DFT results

crystal  symmetry  case  theory  calculated bandgap energy [eV]
Ti2InGa  P4/mmm, #123  -  optB86b-vdW  0.00
Zn6S5Te  Cm, #8  -  optPBE-vdW  0.79
SrCaAu2Ga2  P-3m1, #164  -  LAK  0.00
NaLi2Sb  R3m, #160  keeping the NaLi2As lattice  B3PW91  1.16